With DFT (r2SCAN), we obtain for Ca3ZrNb2N6 (C2/m) a states at the Fermi level per eV per atom of its element (Ca 3d) of 0.16, a states at the Fermi level per eV per atom of its element (Zr 4d) of 0.37, a states at the Fermi level per eV per atom of its element (Nb 4d) of 0.94 and a states at the Fermi level per eV per atom of its element (N 2p) of 0.13.
Calculations on Ti5Ta5Mo2 (C2/m) with DFT (r2SCAN) yield a states at the Fermi level per eV per atom of its element (Ti 3d) of 1.29, a states at the Fermi level per eV per atom of its element (Ta 5d) of 0.82 and a states at the Fermi level per eV per atom of its element (Mo 4d) of 0.66.
With DFT (r2SCAN), we obtain for Au1 La1 Si3 Y1 (Fmmm, no. 69) a states at the Fermi level per eV per atom of its element (La 5d) of 0.80, a states at the Fermi level per eV per atom of its element (La 4f) of 0.063, a states at the Fermi level per eV per atom of its element (Y 4d) of 0.55, a states at the Fermi level per eV per atom of its element (Au 5d) of 0.078 and a states at the Fermi level per eV per atom of its element (Si 3p) of 0.099.
With DFT (r2SCAN), we obtain for Ni6 Y3 Zn5 (Immm, no. 71) a states at the Fermi level per eV per atom of its element (Y 4d) of 0.84, a states at the Fermi level per eV per atom of its element (Ni 3d) of 0.56 and a states at the Fermi level per eV per atom of its element (Zn 3d) of 0.014.
With DFT (r2SCAN), we obtain for In1 P2 S3 Y6 (C2/m, no. 12) a states at the Fermi level per eV per atom of its element (Y 4d) of 0.41, a states at the Fermi level per eV per atom of its element (In 5s) of 0.005, a states at the Fermi level per eV per atom of its element (In 5p) of 0.44, a states at the Fermi level per eV per atom of its element (P 3p) of 0.069 and a states at the Fermi level per eV per atom of its element (S 3p) of 0.063.
Calculations on La3 Sc1 (I4/mmm, no. 139) with DFT (r2SCAN) yield a states at the Fermi level per eV per atom of its element (La 5d) of 1.07, a states at the Fermi level per eV per atom of its element (La 4f) of 0.12 and a states at the Fermi level per eV per atom of its element (Sc 3d) of 1.17.
With r2SCAN+U, we obtain for Co1 O6 Os1 Sr2 (P1̄, no. 2) a states at the Fermi level per eV per atom of its element (Sr 4d) of 0.024, a states at the Fermi level per eV per atom of its element (Co 3d) of 0.10, a states at the Fermi level per eV per atom of its element (Os 5d) of 0.65 and a states at the Fermi level per eV per atom of its element (O 2p) of 0.11.
With r2SCAN+rVV10, we obtain for La4 Ni1 Te3 (Cmmm, no. 65) a states at the Fermi level per eV per atom of its element (La 5d) of 0.95, a states at the Fermi level per eV per atom of its element (La 4f) of 0.098, a states at the Fermi level per eV per atom of its element (Ni 3d) of 0.25, a states at the Fermi level per eV per atom of its element (Te 5s) of 0.005 and a states at the Fermi level per eV per atom of its element (Te 5p) of 0.087.
Calculations on Au4 Ca2 Sn3 Zn1 (P4̄m2, no. 115) with DFT (r2SCAN) yield a states at the Fermi level per eV per atom of its element (Ca 3d) of 0.42, a states at the Fermi level per eV per atom of its element (Au 5d) of 0.10, a states at the Fermi level per eV per atom of its element (Zn 3d) of 0.007, a states at the Fermi level per eV per atom of its element (Sn 5s) of 0.041 and a states at the Fermi level per eV per atom of its element (Sn 5p) of 0.54.
With DFT (r2SCAN), we obtain for Al9 Ca1 Fe1 (P6₃/mmc, no. 194) a states at the Fermi level per eV per atom of its element (Ca 3d) of 0.14, a states at the Fermi level per eV per atom of its element (Fe 3d) of 0.45 and a states at the Fermi level per eV per atom of its element (Al 3p) of 0.23.
Calculations on Sb3 Sr1 (C2/m, no. 12) with r2SCAN+rVV10 yield a states at the Fermi level per eV per atom of its element (Sr 4d) of 0.065, a states at the Fermi level per eV per atom of its element (Sb 5s) of 0.018 and a states at the Fermi level per eV per atom of its element (Sb 5p) of 0.15.
Calculations on B1 In1 Ni2 Rh1 (P4/mmm, no. 123) with DFT (r2SCAN) yield a states at the Fermi level per eV per atom of its element (Ni 3d) of 0.71, a states at the Fermi level per eV per atom of its element (Rh 4d) of 0.73, a states at the Fermi level per eV per atom of its element (In 5s) of 0.022, a states at the Fermi level per eV per atom of its element (In 5p) of 0.41 and a states at the Fermi level per eV per atom of its element (B 2p) of 0.30.